Simulation summary

Task: estimate the r²SCAN with HSE06 band edges result for a largely disordered Y₃Ru/a-HfO₂ gate stack (remark: a learned potential made the glass; doubtful).
Answer: p-type SBH 4.69 eV